We ran HSE06 on r²SCAN geometries on an O atom (bonded to 2 In and 2 Zn; 2.52 Å from the defect) at an O vacancy with one H 2.2 Å away (charge -1; as H on metal; the missing O was bonded to 2 In and 1 Zn; the metals nearest to the vacant site are In at 1.6 Å, Zn at 1.7 Å, In at 2.4 Å, Ga at 3.3 Å and In at 3.5 Å) in amorphous 3:1:1 indium-gallium-zinc oxide (remark: such values missed their lab check; a learned potential made the glass; it may ionize in a larger cell; metals trap two of the electrons, and in HSE06 such forms are almost never as stable as charge +1) and found that its ¹⁷O quadrupolar coupling constant C_Q is -1.85 MHz. We ran HSE06 on r²SCAN geometries on an O atom (bonded to 2 Ga and 1 Zn; 3.62 Å from the defect) at an O vacancy (charge +2; the missing O was bonded to 3 Ga; nearest metals Ga at 2.6 Å, Ga at 2.7 Å, Ga at 2.8 Å, Ga at 3.0 Å and Ga at 3.4 Å) in a-GaZnO (Ga:Zn = 5:1) (remark: such values missed their lab check; a learned potential made the glass) and found that its ¹⁷O quadrupolar coupling constant C_Q is 4.90 MHz.